[r²SCAN+SOC] tetragonal O in No. 136, at 3 GPa: theoretical band gap = 1.43 eV
[HSE06] tetragonal TaAlC₂ in No. 123: theoretical band gap = 0.00 eV